an isolated pair of neutral He and Ni atoms, lowest electronic state found, classical scattering by the repulsive part of the potential, by centre-of-mass energy / scalar-relativistic CCSD(T) (remark: not checked against measurements; less sure, as one determinant describes the pair poorly) / diffusion cross-section Q⁽¹⁾ at E = 100 eV 1.11 Å² / diffusion cross-section Q⁽¹⁾ at E = 300 eV 0.545 Å² / diffusion cross-section Q⁽¹⁾ at E = 1000 eV 0.222 Å² / diffusion cross-section Q⁽¹⁾ at E = 3000 eV 0.0792 Å²
amorphous InGaZnO4 surface bearing 6.9 OH groups per nm², reaction O-Ta(NMe2)4* + H2O → O-Ta(NMe2)3(OH)* + HNMe2 (co-reactant's ligand exchange; following O-H* + Ta(NMe2)5 → O-Ta(NMe2)4* + HNMe2; the grafted Ta is bonded to two O of the surface), surface supercell of 1.16 nm² / transition-state theory on r2SCAN+rVV10 (remark: this method missed its lab check on barriers; a higher saddle may lie on the way; a lower path may exist; one patch of a glass that a learned potential made; the barrier may be largely the molecule's release from another site) / log k (base 10, s⁻¹) referenced to the adsorbed state, T = 300 °C 1.4 / log k (base 10, s⁻¹) referenced to the adsorbed state, T = 400 °C 3.1
methylated amorphous SiO2 (a model of SiOCH), with 2.8 Si-CH3 and 1.4 OH per nm², reaction O-H* + Si2Cl6 → O-SiCl3* + SiHCl3, 1.45 nm² cell / r2SCAN+rVV10 (remark: one patch of a glass that a learned potential made; the slab may have a lower form) / d_Si-O (new bond, product state) 1.60 Å
zinc blende gallium monoarsenide (F-43m), F_As defect, charge +1, spin 1/2, about Cs symmetry, nucleus: As with 4 Ga at 2.45 to 2.48 Å, 2.48 Å from the atom with the most spin / PBEsol on HSE06 geometries (remark: this charge is never the stable one) / C_Q(⁷⁵As) 22.6 MHz / Voronoi spin population of the atom 0.035 electrons
non-crystalline SiCN hydrogenated to 21 at.% H (cell formula Si46N32C26H28), one CO2 molecule, transition state of the bottleneck hop in one glass model, through a ring of 10 Si, 6 C and 4 N, centred 1.66 Å from the closest atom of the undistorted host, tightest contact 2.18 Å from guest O to host H / r2SCAN+rVV10 (remark: the glass is a bond-switching model; for the intact gas, which may also react with the glass) / 7th highest harmonic frequency of the guest (host atoms fixed) 80 cm^-1 / 8th highest harmonic frequency of the guest (host atoms fixed) 80 cm^-1
gaseous [AlBr3]2, name: aluminium tribromide dimer / binary-encounter-Bethe (BEB) theory on Hartree-Fock orbitals with an ωB97M-V threshold (remark: not checked against measurements) / total electron impact ionisation cross-section at 100 eV 25.0 Å² / total electron impact ionisation cross-section at 200 eV 18.7 Å² / total electron impact ionisation cross-section at 500 eV 10.4 Å² / total electron impact ionisation cross-section at 1000 eV 6.19 Å²
bare Cu(100) surface, ordered monolayer of the phosphonic acid C10H6F17O3P (R-PO(OH)2 → RPO3H* + ½ H2, R = 1H,1H,2H,2H-perfluorodecyl), coverage 2.63 molecules nm⁻², 1 per surface cell / rev-vdW-DF2 (remark: not checked against measurements) / monolayer formation energy per molecule from the uncoated substrate and the vapor (negative values favorable) -2.22 eV / reaction energy per unit area relative to the uncoated surface and gas-phase molecules (negative = favorable) -5.8 eV/nm² / bare-surface work function Φ_0 4.81 eV
SiF3(a) → SiF2(a) + F(a) step on the C49-TiSi2(021) slab terminated by Si (bulk cell with a < c < b) / r2SCAN+rVV10//rev-vdW-DF2 (remark: not checked against measurements) / reaction energy for separately adsorbed reactants and products 0.10 eV
gas-phase dissociative electron attachment e⁻ + TiMe2 → TiMe + CH3⁻ / ωB97M-V//ωB97X-D3(BJ) (remark: not checked against measurements) / thermodynamic energy threshold E_thr at 0 K 2.66 eV
the reaction CH2CHCHCH2* + O* → CH2CHCCH2* + OH* on Ir(111) / harmonic transition-state theory on optB88-vdW//rev-vdW-DF2 (remark: the same calculation in rev-vdW-DF2 missed its lab check on barriers; a lower path, on which other bonds change too, may exist) / log10 of the forward rate coefficient in s⁻¹ per surface site at 200 °C, for unit coverages of the reactants -2.9 / log10 of the forward rate coefficient in s⁻¹ per surface site at 300 °C, for unit coverages of the reactants -0.1 / log10 of the forward rate coefficient in s⁻¹ per surface site at 400 °C, for unit coverages of the reactants 1.9 / 300 °C reverse rate constant per site at unit coverages, log10(k/s⁻¹) -0.6
gas-phase dissociation Zr(MeCp)Me(OMe)⁺ → ZrMe(OMe)⁺ + MeCp / ωB97M-V//ωB97X-D3(BJ) (remark: not checked against measurements) / D(0 K) 4.76 eV
Zr-doped ZnO (P63mc, 6.25% of Zn sites substituted, 2.6×10²¹ cm⁻³), periodic neutral impurities, r2SCAN lattice of the undoped host, spin-orbit coupling neglected / TASK on r2SCAN geometries (remark: not checked against measurements) / Fermi level position above the conduction band edge of the undoped host in the rigid-band approximation (RBA) at the same electron count 2.375 eV / electronic density of states at E_F from the undoped band structure, rigidly filled with the same number of conduction electrons 4.8e+21 per eV per cm³
β-Si3N4 (P63/m), B on Si's site next to P on Si's site, charge 0, C1 symmetry, local vibrational mode: the 5th highest of 6, in a phonon gap / r²SCAN (remark: its lab check passed, but had no case like this; may lie within the host's longitudinal optical band) / ν_harm 766 cm^-1 / harmonic local-mode frequency with boron-10 substituted for the defect's boron-11 atom 776 cm^-1
aqueous Si-O scission with HF as the etching species (Si(OH)3-OSiH3 cluster for SiO2), 2 additional explicit H₂O, etchant at 1 mol L⁻¹, associative reaction path / ωB97M-V/SMD//B3LYP-D4 (remark: this method missed its lab check) / Gibbs free energy of the reactant complex relative to the separated reactants at 25 °C 21.5 kJ mol⁻¹ / relative Gibbs free energy of TS1 (Si-F bond forming and 2 H transfers, 25 °C, separated reactants set to zero) 62.0 kJ mol⁻¹ / Gibbs free energy of the first intermediate (adduct) relative to the separated reactants at 25 °C 51.1 kJ mol⁻¹ / Gibbs free energy of the second intermediate (adduct) relative to the separated reactants at 25 °C 39.6 kJ mol⁻¹ / G(product complex) − G(separated reactants) at 25 °C 13.0 kJ mol⁻¹
reaction Ru(C6H6)(chd)(g) + 24 H2O(g) → Ru(s) + 12 CO2(g) + 31 H2(g), chd: 1,3-cyclohexadiene / ωB97M(2) with measured sublimation enthalpies (remark: the same calculation in ωB97M-V missed its lab check) / ΔH_r at 298 K 8.80 eV
tetragonal barium metatitanate, N_O defect, Wyckoff position 2c, coordinated by 2 Ti at an average distance of 1.99 Å / HSE06 (remark: the perfect host is probably unstable at 0 K; an unsure finite-size correction; the host's gap is unsure; not checked against measurements) / (5+/4+) thermodynamic transition level above the valence band edge 0.74 eV / (5+/4+) thermodynamic transition level below the conduction band edge 2.63 eV
gas-phase dissociation SeH(OtBu)⁺ → Se(OtBu) + H⁺ / ωB97M-V//ωB97X-D3(BJ) (remark: not checked against measurements; the ion is at best metastable) / D(0 K) 8.10 eV
gas-phase reaction AlCl3 → AlCl2 + Cl / a collision-limit estimate on CCSD(T)//PBE0-D3(BJ) with Lindemann falloff (remark: not checked against measurements) / log10 of the upper limit to the rate constant in s⁻¹ at 300 °C in 100 Pa of N2 -29.6
the gas-phase reaction GeH3(NCO) → GeH3 + NCO / ωB97M-V//PBE0-D3(BJ) (remark: not checked against measurements) / BDE_298 401.3 kJ mol⁻¹ / Gibbs energy change on reaction at 298 K and 1 bar 359 kJ mol⁻¹ / Gibbs energy change on reaction at 500 K and 1 bar 328 kJ mol⁻¹ / Gibbs energy change on reaction at 700 K and 1 bar 297 kJ mol⁻¹
gas-phase dissociative electron attachment e⁻ + SbH(NHMe)2 → SbH(NHMe)⁻ + NHMe / ωB97M-V//ωB97X-D3(BJ) (remark: not checked against measurements) / thermodynamic energy threshold E_thr at 0 K 1.33 eV
nitrogen substituting for oxygen in amorphous Ga2O3, O site, originally CN = 3 with r(O–Ga) = 1.83, 1.91, 1.92 Å, E_C − E_F = 0, w.r.t. ½N2 and ½O2 / r²SCAN (remark: a learned potential made the glass; not checked against measurements, and a related check on crystals missed; a single hole may be bound too weakly; one site in one model) / formation energy in charge state 0 4.39 eV
acetylacetone (enol) adsorbed on a free monolayer of MoS2, with one top S in 16 missing, coverage 0.72 × 10¹⁴ cm⁻², molecular state / r2SCAN+rVV10 (remark: not checked against measurements) / adsorption energy, defined as E(adsorbate/surface) − E(surface) − E(free adsorbate) -0.55 eV
H2O adsorbed on the Ni (111) facet / rev-vdW-DF2 (remark: this method missed its lab check on binding energies) / harmonic free energy of adsorption at 10 Pa and 200 °C 0.59 eV / harmonic free energy of adsorption at 10 Pa and 300 °C 0.79 eV / harmonic free energy of adsorption at 10 Pa and 400 °C 0.99 eV
aqueous [CuF3(OH)(H2O)]²⁻, square pyramidal, doublet / B3LYP-D4/C-PCM with 12 explicit outer waters / mean length of the Cu–F bonds 1.972 Å / average Cu–O(hydroxide) bond length 1.927 Å / Cu–water bond distance (avg.) 2.409 Å / count of donated hydrogen bonds to outer-sphere water 2 / number of hydrogen bonds accepted from outer-sphere water molecules 10